Simulation summary

## α-B (space group R-3m, no. 166), under uniaxial strain of -1.5% in the [1-100] direction
DFT (LDA) results
computed band gap: 1.29 eV
expt.: unstrained B (phase not stated): band gap = 1.55 eV (298 K)

## Ga6N3P2As (space group P3m1, no. 156), ε_biax = +2.4% in the (0001) plane
revTPSS results
density of states within about 0.4 eV of the Fermi energy: 0.065 states/eV per atom

## NaH6SO6F (space group R3, no. 146)
SevenNet-0 (machine-learned potential) results
second-order elastic constant C44: 15.16 GPa

## 2H-SiC (space group P63mc, no. 186), uniaxially strained by -2.25% along [11-20], zero transverse strain
DFT-PBEsol results
hole effective mass m_h* harmonically averaged over directions: 0.696 m₀
strain energy: 8.620 meV per atom
uniaxial normal stress (compression negative): -12.01 GPa
expt.: unstrained SiC (alpha, wurtzite, P63mc): hole mass = 1 m_e (300 K)